Compound & Symmetry & Method & Result \\
\hline
UAg$_2$NaCl$_8$ & P$\bar{1}$ & r2SCAN+U shifted to the HSE06 gap & calculated onset above band gap 0.01 eV; onset of direct absorption at 10 per μm 2.95 eV; efficiency of an ideal solar cell 0.5 μm thick by direct absorption 23.1 % \\
PdTi$_{2}$S$_{6}$ & P$\bar{1}$, No. 2 & r2SCAN+rVV10 shifted to the HSE06 gap & calculated onset above band gap 0.16 eV; onset of direct absorption at 10 per μm 1.51 eV; direct absorption at 589 nm 16 per μm; efficiency of an ideal solar cell 0.5 μm thick by direct absorption 27.1 % \\